Calculated properties

Task: estimate the HSE06 result for the N_O-N_O complex in monoclinic zirconia (P21/c) (charge +1, spin 1/2, on the O site with 3 Zr at a mean 2.09 Å and the O site with 3 Zr at a mean 2.09 Å, about C1 symmetry, nucleus: Zr with 6 O at 2.09 to 2.27 Å and 1 N at 2.22 Å, 3.03 Å from the atom with the most spin) (remark: the isotropic part is numerically unsure by about 3 MHz; the isotropic part lacks core polarization).
Answer: ⁹¹Zr isotropic hyperfine coupling constant -60.8 MHz